Q: What does CCSD(T)//ωB97X-D3(BJ) give for the gas-phase ion-pair formation e⁻ + InMe2(NH3) → InMe(NH3)⁺ + CH3⁻ + e⁻ (remark: not checked against measurements)?
A: The E$_{th}$ (thermochemical, 0 K) is 7.82 eV.